Task: estimate the RPBE result for In2PSb (P-4m2).
Answer: density of states within about 0.2 eV of the Fermi level 0.403 states/eV per atom

Task: estimate the LDA result for Ca₄GeBr₄ (P4̄3m).
Answer: formation energy -1.55 eV/atom

Task: estimate the GGA-PBE result for Zr2Si3C2Ge3 (Imm2).
Answer: formation energy 0.10 eV/atom

Task: estimate the MACE-MPA-0 (machine-learned potential) result for B₄Ge (R3̄m).
Answer: lowest optical phonon at the zone centre (negative if imaginary) -105.0 cm⁻¹

Task: estimate the GGA-PBEsol result for PtPdSi2 (Pmn21) (-1% uniaxial strain along [100]).
Answer: volume 14.8 Å³/atom

Q: What does LDA give for ZrWMo2N4 (P2/m)?
A: The density of states within about 0.2 eV of the Fermi level is 0.455 states/eV per atom.

Task: estimate the WC result for inverse perovskite AlSc₃C.
Answer: density of states within about 0.2 eV of the Fermi level 0.226 states/eV per atom

Task: estimate the LDA result for Na2ClF (P4/mmm).
Answer: shear modulus (Hill average) 22.37 GPa, Young's modulus (Hill average) 56.26 GPa, elastic constant C11 70.17 GPa, elastic constant C12 32.84 GPa and elastic constant C13 13.39 GPa

Task: estimate the GGA-PBE result for alpha-Ti (P63/mmc) (remark: without LO-TO splitting).
Answer: highest zone-center phonon 181 cm-1

As measured, SiO2 (phase not stated) has a bulk modulus of 38 GPa (silica).
Task: estimate the PET-OMat-S (machine-learned potential) result for alpha-PbO2-type silicon dioxide.
Answer: bulk modulus 292 GPa

Task: estimate the vdW-DF-cx result for Cs4ZnHgCl8 (Pm).
Answer: volume 33.3 Å³/atom

Task: estimate the LDA result for MnTiSr₂O₆ (Fm3̄m) (remark: not the ground state).
Answer: largest spin moment on one atom 2.411 μB